Computed values

formula  space group  system  method  work function [eV]
TaTiGe  No. 139  (001) facet, film 21.2 angstroms in thickness  LDA  3.9